Calculated properties

Within r2SCAN, a (10-10) slab of PdRhSe3 (R-3) (5.5 Å film) is found to have a ⟨dNN⟩ of 2.396 Å, a geometric slab thickness excluding atomic radii of 3.905 Å and a minimum nearest-neighbour distance of 2.320 Å. Rb3KZn2Ge2 (Pm) was studied in HSE06, where its calculated largest energy gap near the Fermi level equals 0.790 eV and its calculated E_gap (HOMO-LUMO) equals 0.790 eV.